{"compound": "Sc2Se3", "space_group": "R-3m", "method": "PET-OMat-S+D3(BJ) (machine-learned potential)", "E_form [eV atom⁻¹]": -1.67}
{"compound": "Ge3 Ir1 La1", "space_group": "I4mm, tetragonal", "system": "under 2 GPa", "method": "DFT (LDA)", "mean atomic volume [Å3/atom]": 18.8}
{"compound": "CdZnSeS", "space_group": "Pmm2", "method": "DFT-PBE", "maximum first-shell Zn–neighbour separation r_max [Å]": 2.487}
{"compound": "Ca1 Hf1 Li1 Nb1 O6", "space_group": "F4̄3m, cubic", "method": "DFT-PBEsol", "frequency of the lowest Γ-point optical mode (negative values denote imaginary frequencies) [cm^-1]": -209.4}